At the r2SCAN level, α-PbO2-type titanium dioxide (-0.5% biaxial strain in the (001) plane) shows a lowest optical-branch frequency at the BZ center (negative for an imaginary mode) of 150.5 cm^-1, an average ε<sub>∞</sub> of 6.709 and a static refractive index n(0) averaged over directions of 2.590. In the lab, unstrained TiO2 (orthorhombic) shows a refractive index of 2.586 (293 K). In the lab, unstrained TiO2 (rutile, P42/mnm) shows an electronic permittivity of 7.37 (weighted mean over directions).
According to DD-r2SCANH+SOC, CaSn<sub>3</sub>O<sub>4</sub> [P-62c] has a calculated direct gap E<sub>g</sub>,dir of 2.592 eV.
At the PBEsol level, NaCsTe [F-43m] shows an ε(0) of 9.7.
According to r2SCAN, W<sub>2</sub>Co<sub>3</sub>Al [Cmmm] (-1.2% biaxial strain in the (001) plane) has a unit-cell parameter a of 4.168 Å, a cell parameter along the b axis of 12.84 Å, a cell length c of 2.731 Å, a crystallographic density D<sub>x</sub> of 12.98 g cm⁻³, an average nearest-neighbor distance ⟨d<sub>NN</sub>⟩ of 2.416 Å and a shortest center-to-vertex distance in the Al coordination polyhedron of 2.317 Å.
According to HSE06, CuInPd [P21/m] has a D(E) averaged from about 0.2 eV below to about 0.2 eV above E<sub>F</sub> of 0.203 states/eV per atom.
At the PBEsol level, Hf<sub>4</sub>AlPC<sub>2</sub> [P-6m2] shows a bulk modulus K of 160 GPa.
At the PBEsol level, Ca2AuAs [Fm-3m] shows a lowest optical-branch frequency at the BZ center (negative for an imaginary mode) of 58.61 cm^-1, an average κ<sub>L</sub> at 300 K of 1.332 W/mK and an orientation-averaged phonon thermal conductivity at 300 K for isotopically pure material of 1.336 W/mK.
According to r2SCAN, KNa<sub>2</sub>TlBrCl<sub>3</sub> [Pm] (-1.5% biaxial strain in the (001) plane) (remark: without LO-TO splitting) has an ω<sub>max</sub>(Γ) of 182 cm^-1.
According to DD-RSH-CAM, aluminum antimonide (at 1 GPa) has a calculated band gap of 1.68 eV. When AlSb (zincblende, F-43m) at ambient pressure is measured, the band gap is 1.62 eV.
At the HSE06 level, lithium cesium sulfate [F-43m] shows a unit-cell parameter a of 7.809 Å, a crystallographic density D<sub>x</sub> of 3.291 g cm⁻³ and an average nearest-neighbor distance ⟨d<sub>NN</sub>⟩ of 1.790 Å.
According to LDA, Rb<sub>2</sub>CdSnCl<sub>6</sub> [R-3] has a hole effective mass m<sub>h</sub>* harmonically averaged over directions of 0.714 m₀.
According to r2SCAN, MnP-type WP [Pnma] has a D(E) averaged from about 0.2 eV below to about 0.2 eV above E<sub>F</sub> of 0.357 states/eV per atom.